We ran r2SCAN+rVV10 on γ-CsPbI3 [Pnma] (remark: the crystal is unstable) and found that its ΔE for I(s) release is 1.12 eV per atom.

We ran r2SCAN+D4 on La<sub>2</sub>TeI<sub>4</sub> [P2<sub>1</sub>/m] (remark: the crystal is unstable) and found that its ΔE for I(s) release is 1.63 eV per atom.

When AlTeI<sub>7</sub> [Pc] is calculated with r2SCAN+D4, the ΔE for I(s) release is 0.18 eV per atom.

When AlSbI<sub>6</sub> [C2/m] is calculated with r2SCAN+rVV10, the ΔE for I(s) release is 0.48 eV per atom and the relative mass loss Δm/m<sub>0</sub> for the first I removal step is 41.8 %.

When CsYI<sub>3</sub> [P6<sub>3</sub>/mmc] is calculated with r2SCAN+rVV10 (remark: the crystal is unstable), the ΔE for I(s) release is 1.83 eV per atom.

We ran r2SCAN+D4 on Ac<sub>3</sub>Te<sub>2</sub>I<sub>5</sub> [P2<sub>1</sub>/m] (remark: the crystal is unstable) and found that its ΔE for I(s) release is 1.07 eV per atom.